First-principles data

Calculations on interstitial hydrogen in byströmite (MgSb2O6) with a hydrogen-like model (on r²SCAN+rVV10's band mass) (remark: a hydrogen-like estimate) yield an interstitial hydrogen's donor level below the conduction-band bottom, by DD-RSH-CAM of 0.04 eV and a defect's deepest level by DD-RSH-CAM, from the nearer band edge of 0.04 eV.
With the study of a defect in DD-RSH-CAM (on r²SCAN+rVV10's structures), we obtain for interstitial hydrogen in tetragonal K2PbTi2O6 (I4/mmm) an interstitial hydrogen's donor level below the conduction-band bottom, by DD-RSH-CAM of 1.26 eV, a defect's acceptor level by DD-RSH-CAM, above the valence-band top of 2.66 eV and a defect's deepest level by DD-RSH-CAM, from the nearer band edge of 1.26 eV.
Calculations on interstitial hydrogen in monoclinic GaP6N11 (Cm) with the study of a defect in DD-RSH-CAM (with r²SCAN+rVV10's lattice and size correction) yield an interstitial hydrogen's donor level below the conduction-band bottom, by DD-RSH-CAM of 0.76 eV, a defect's acceptor level by DD-RSH-CAM, above the valence-band top of 3.01 eV, a defect's deepest level by DD-RSH-CAM, from the nearer band edge of 0.76 eV and a formation energy of interstitial H⁺ at the valence-band top, from H2 gas, by DD-RSH-CAM of -0.99 eV.
Calculations on interstitial hydrogen in monoclinic AsO2 (C2/c) with the study of a defect in DD-RSH-CAM (with r²SCAN+rVV10's lattice and size correction) yield an interstitial hydrogen's donor level below the conduction-band bottom, by DD-RSH-CAM of 0.87 eV, a defect's acceptor level by DD-RSH-CAM, above the valence-band top of 3.43 eV, a defect's deepest level by DD-RSH-CAM, from the nearer band edge of 0.87 eV and a formation energy of interstitial H⁺ at the valence-band top, from H2 gas, by DD-RSH-CAM of -2.42 eV.
Calculations on interstitial hydrogen in orthorhombic Ca3Sn2O7 (Cmc21) with the study of a defect in DD-RSH-CAM (with r²SCAN+rVV10's lattice and size correction) yield an interstitial hydrogen's donor level below the conduction-band bottom, by DD-RSH-CAM of 0.66 eV, a defect's acceptor level by DD-RSH-CAM, above the valence-band top of 5.38 eV, a defect's deepest level by DD-RSH-CAM, from the nearer band edge of 0.66 eV and a formation energy of interstitial H⁺ at the valence-band top, from H2 gas, by DD-RSH-CAM of -3.32 eV.
Calculations on interstitial hydrogen in monoclinic SrBiTaO4F2 (Pc) with the study of a defect in DD-RSH-CAM (with r²SCAN+rVV10's lattice and size correction) yield an interstitial hydrogen's donor level below the conduction-band bottom, by DD-RSH-CAM of 1.47 eV, a defect's acceptor level by DD-RSH-CAM, above the valence-band top of 4.87 eV, a defect's deepest level by DD-RSH-CAM, from the nearer band edge of 1.47 eV and a formation energy of interstitial H⁺ at the valence-band top, from H2 gas, by DD-RSH-CAM of -3.41 eV.
Calculations on interstitial hydrogen in cubic Li3GaN2 (Ia-3) with the study of a defect in DD-RSH-CAM (with r²SCAN's lattice and size correction) yield an interstitial hydrogen's donor level below the conduction-band bottom, by DD-RSH-CAM of 1.42 eV, a defect's acceptor level by DD-RSH-CAM, above the valence-band top of 3.09 eV, a defect's deepest level by DD-RSH-CAM, from the nearer band edge of 1.42 eV and a formation energy of interstitial H⁺ at the valence-band top, from H2 gas, by DD-RSH-CAM of -1.06 eV.